According to HSE, ZrCuIn [F-43m] has a calculated bandgap energy of 0.00 eV.
At the HSE level, Ga2SiO5 [Pnnm] shows a calculated bandgap energy of 5.40 eV.
At the HSE level, shirokshinite (KNaMg2Si4O10F2) shows a calculated bandgap energy of 7.27 eV.
At the HSE level, Ba2NBr [R-3m] shows a calculated bandgap energy of 1.96 eV.
According to HSE, MgTiN2 [R-3m] has a calculated bandgap energy of 1.29 eV.
When CdS (F-43m) is measured, the band gap is 2.42 eV (sphalerite, 298 K). According to HSEsol, cubic CdS [#216] has a calculated bandgap energy of 2.03 eV.
At the r²SCAN level, Na2NiH5 [#129] shows a calculated bandgap energy of 1.04 eV.
According to HSE, Cu2CdGeTe3Se [#8] has a calculated bandgap energy of 0.63 eV.
According to DD-r²SCANH with spin-orbit coupling, ZnWO4 [#13] has a calculated bandgap energy of 5.04 eV.
At the rev-vdW-DF2 level, MgSc2Te4 [#12] shows a calculated bandgap energy of 0.51 eV.
According to r²SCAN, BaY2O2 [I4/mmm] has a calculated bandgap energy of 0.00 eV.
Measurements on Li2SnS3 (C2/c) find a band gap of 2.38 eV (monoclinic). According to HSE, Li2SnS3 [#15] has a calculated bandgap energy of 2.30 eV.
According to HSE, O3-type NaCrS2 [R-3m] has a calculated bandgap energy of 2.35 eV.
According to HSE, YIn3S6 [#146] has a calculated bandgap energy of 2.08 eV.
According to r²SCAN, Hf3Pt4Sb4 [#121] has a calculated bandgap energy of 1.08 eV.
According to HSE, CaGeO3 wollastonite has a calculated bandgap energy of 5.43 eV.